Computed values

1. trigonal MgCd2S3 (P3m1, no. 156), +1.2% (0001) biaxial strain: WC average electron effective mass 0.16 m_0